compound	space group	system	method	magnetic moment [μB/atom]
Ba4TiRu3O12	R-3m	at a pressure of 5 GPa	PBEsol	0.1